| compound | symmetry | theory | formation energy per atom [eV per atom] |
|---|---|---|---|
| cubic BaLa2O4 | Fd-3m, No. 227 | MACE-MPA-0 (machine-learned potential) | -3.3 |
| VCrAs2 | Pmc21 | DFT-r2SCAN | -0.3 |
| rhombohedral CdGeN2 | R-3m, No. 166 | MACE-MPA-0 (machine-learned potential) | 0.7 |
| orthorhombic ordered Cu2Cd0.5Hg0.5Cl4 | Amm2, No. 38 | DFT-HSE06 | -0.8 |